{"formula": "gas-phase negative ion formation via e⁻ + SnCl2(OH)2 → SnCl(OH)2 + Cl⁻", "xc": "ωB97M-V//ωB97X-D3(BJ)", "remark": "not checked against measurements", "thermochemical reaction threshold ΔE(0 K) [eV]": 0.08}
{"formula": "the gas-phase dissociative ionization e⁻ + WHCl2 → WHCl⁺ + Cl + 2 e⁻", "xc": "ωB97M-V//ωB97X-D3(BJ)", "remark": "not checked against measurements", "thermochemical reaction threshold ΔE(0 K) [eV]": 12.70}
{"formula": "gas-phase ion-pair formation e⁻ + SiH3(OEt) → SiH3⁻ + OEt⁺ (rearranged) + e⁻", "xc": "r2SCAN-D4//ωB97X-D3(BJ)", "remark": "not checked against measurements", "thermochemical reaction threshold ΔE(0 K) [eV]": 9.50}
{"formula": "gas-phase dipolar dissociation e⁻ + Al(SiH3) → Al⁺ + SiH3⁻ + e⁻", "xc": "ωB97M-V//ωB97X-D3(BJ)", "remark": "not checked against measurements", "thermochemical reaction threshold ΔE(0 K) [eV]": 6.68}
{"formula": "gas-phase ion-pair formation e⁻ + Al(O)Me → AlMe⁺ + O⁻ + e⁻", "xc": "ωB97M-V//ωB97X-D3(BJ)", "remark": "not checked against measurements", "thermochemical reaction threshold ΔE(0 K) [eV]": 11.40}
{"formula": "gas-phase dissociative electron attachment e⁻ + InMe2(vinyl) → InMe2⁻ + C2H3", "xc": "PBE0-D3(BJ)//ωB97X-D3(BJ)", "remark": "not checked against measurements", "thermochemical reaction threshold ΔE(0 K) [eV]": 1.79}
{"formula": "gas-phase dissociative electron attachment e⁻ + NEtMe → CH3CH2NCH2 + H⁻", "case": "parent molecule: ethylmethylaminyl radical", "xc": "PBE0-D3(BJ)//ωB97X-D3(BJ)", "remark": "not checked against measurements", "thermochemical reaction threshold ΔE(0 K) [eV]": 1.00}
{"formula": "gas-phase dissociative ionization e⁻ + HfMeF3 → HfF3⁺ + CH3 + 2 e⁻", "xc": "ωB97M-V//ωB97X-D3(BJ)", "remark": "not checked against measurements", "thermochemical reaction threshold ΔE(0 K) [eV]": 11.50}
{"formula": "the gas-phase dissociative electron attachment e⁻ + SnH2(OMe) → SnH2 + OCH3⁻", "xc": "CCSD(T)//ωB97X-D3(BJ)", "remark": "not checked against measurements", "thermochemical reaction threshold ΔE(0 K) [eV]": 0.66}
{"formula": "gas-phase dissociative ionization e⁻ + SiCl3(OPh) → SiCl2(OPh) + Cl⁺ + 2 e⁻", "xc": "r2SCAN-D4//ωB97X-D3(BJ)", "remark": "not checked against measurements", "thermochemical reaction threshold ΔE(0 K) [eV]": 17.70}
{"formula": "the gas-phase ion-pair formation e⁻ + [LiF]2 → LiF⁺ + LiF⁻ + e⁻", "xc": "CCSD(T)//ωB97X-D3(BJ)", "remark": "not checked against measurements", "thermochemical reaction threshold ΔE(0 K) [eV]": 13.25}
{"formula": "gas-phase dissociative ionization e⁻ + SnH2(PMe3) → SnH2⁺ (as loosely held pieces) + PMe3 + 2 e⁻", "xc": "PBE0-D3(BJ)//ωB97X-D3(BJ)", "remark": "not checked against measurements", "thermochemical reaction threshold ΔE(0 K) [eV]": 9.06}
{"formula": "the gas-phase ion-pair formation e⁻ + Si(OSiH3) → Si⁺ + SiH3O⁻ + e⁻", "xc": "r2SCAN-D4//ωB97X-D3(BJ)", "remark": "not checked against measurements", "thermochemical reaction threshold ΔE(0 K) [eV]": 10.24}
{"formula": "gas-phase DEA reaction Ta(GeH3)Cl4 + e⁻ → Ta(GeH3)Cl3⁻ + Cl", "xc": "ωB97M-V//ωB97X-D3(BJ)", "remark": "not checked against measurements", "thermochemical reaction threshold ΔE(0 K) [eV]": 1.65}
{"formula": "the gas-phase dissociative electron attachment e⁻ + ReOF3 → ReF3 + O⁻", "xc": "B2GP-PLYP-D3(BJ)//ωB97X-D3(BJ)", "remark": "not checked against measurements", "thermochemical reaction threshold ΔE(0 K) [eV]": 4.97}
{"formula": "gas-phase dissociative ionization e⁻ + nPrNH2 → nPr⁺ (rearranged) + NH2 + 2 e⁻", "case": "parent molecule: propylamine", "xc": "ωB97M-V//ωB97X-D3(BJ)", "thermochemical reaction threshold ΔE(0 K) [eV]": 10.69}
{"formula": "CN⁻ + CF3 fragmentation channel in DEA to gaseous CF3CN", "case": "parent molecule: trifluoroacetonitrile", "xc": "CCSD(T)//ωB97X-D3(BJ)", "remark": "not checked against measurements", "thermochemical reaction threshold ΔE(0 K) [eV]": 0.96}
{"formula": "F⁻ + SSF⁺ ion-pair channel of gas-phase S2F2 under electron impact", "case": "parent molecule: disulfur difluoride", "xc": "CCSD(T)//ωB97X-D3(BJ)", "remark": "not checked against measurements", "thermochemical reaction threshold ΔE(0 K) [eV]": 8.92}
{"formula": "gas-phase dissociative electron attachment e⁻ + SbCl2(SMe) → SbCl2 + SMe⁻", "xc": "PBE0-D3(BJ)//ωB97X-D3(BJ)", "remark": "not checked against measurements", "thermochemical reaction threshold ΔE(0 K) [eV]": 0.82}
{"formula": "the gas-phase dissociative electron attachment e⁻ + SiOF2 → SiF2 + O⁻", "xc": "B2GP-PLYP-D3(BJ)//ωB97X-D3(BJ)", "remark": "not checked against measurements", "thermochemical reaction threshold ΔE(0 K) [eV]": 3.86}
{"formula": "the gas-phase dissociative electron attachment e⁻ + InMe2(OiPr) → InMe2⁻ + OiPr", "xc": "B2GP-PLYP-D3(BJ)//ωB97X-D3(BJ)", "remark": "not checked against measurements", "thermochemical reaction threshold ΔE(0 K) [eV]": 2.28}
{"formula": "gas-phase dissociative ionization e⁻ + Zn(dmae) → Zn⁺ + dmae + 2 e⁻", "case": "dmae: 2-dimethylaminoethoxo", "xc": "r2SCAN-D4//ωB97X-D3(BJ)", "remark": "not checked against measurements", "thermochemical reaction threshold ΔE(0 K) [eV]": 11.01}
{"formula": "the gas-phase dissociative electron attachment e⁻ + Zr(SiH3)Cl3 → Zr(SiH3)Cl2 + Cl⁻", "xc": "PBE0-D3(BJ)//ωB97X-D3(BJ)", "remark": "not checked against measurements", "thermochemical reaction threshold ΔE(0 K) [eV]": 1.58}
{"formula": "gas-phase DEA reaction PI3 + e⁻ → PI2⁻ + I", "xc": "ωB97M-V//ωB97X-D3(BJ)", "remark": "not checked against measurements", "thermochemical reaction threshold ΔE(0 K) [eV]": -0.31}
{"formula": "gas-phase negative ion formation via e⁻ + Rh(O)H → RhH + O⁻", "xc": "B2GP-PLYP-D3(BJ)//ωB97X-D3(BJ)", "remark": "not checked against measurements", "thermochemical reaction threshold ΔE(0 K) [eV]": 2.60}
{"formula": "the gas-phase dissociative ionization e⁻ + nPrOH → CH2CH2OH + CH3⁺ + 2 e⁻", "case": "parent molecule: 1-propanol", "xc": "r2SCAN-D4//ωB97X-D3(BJ)", "thermochemical reaction threshold ΔE(0 K) [eV]": 13.56}
{"formula": "Cl⁻ + Se(NCO)⁺ ion-pair channel of gas-phase SeCl(NCO) under electron impact", "xc": "CCSD(T)//ωB97X-D3(BJ)", "remark": "not checked against measurements", "thermochemical reaction threshold ΔE(0 K) [eV]": 8.03}
{"formula": "gas-phase dissociative electron attachment e⁻ + AlH2(nBu) → AlH2 + nBu⁻", "xc": "B2GP-PLYP-D3(BJ)//ωB97X-D3(BJ)", "remark": "not checked against measurements", "thermochemical reaction threshold ΔE(0 K) [eV]": 3.36}
{"formula": "gas-phase ion-pair formation e⁻ + Mg(NH2)(OiPr) → Mg(NH2)⁻ + OiPr⁺ (rearranged) + e⁻", "xc": "ωB97M-V//ωB97X-D3(BJ)", "remark": "not checked against measurements", "thermochemical reaction threshold ΔE(0 K) [eV]": 8.68}
{"formula": "gas-phase ion-pair process e⁻ + Pd(O2CH)2 → Pd(O2CH)⁺ + O2CH⁻ + e⁻", "xc": "ωB97M-V//ωB97X-D3(BJ)", "remark": "not checked against measurements", "thermochemical reaction threshold ΔE(0 K) [eV]": 8.91}
{"formula": "the gas-phase dissociative ionization e⁻ + BMe(NEtMe) → B(NEtMe) + CH3⁺ + 2 e⁻", "xc": "ωB97M-V//ωB97X-D3(BJ)", "remark": "not checked against measurements", "thermochemical reaction threshold ΔE(0 K) [eV]": 12.56}
{"formula": "gas-phase dissociative ionization e⁻ + CuCp(CNMe) → CuCp + CNMe⁺ + 2 e⁻", "case": "CNMe: methyl isocyanide", "xc": "ωB97M-V//ωB97X-D3(BJ)", "remark": "not checked against measurements", "thermochemical reaction threshold ΔE(0 K) [eV]": 13.44}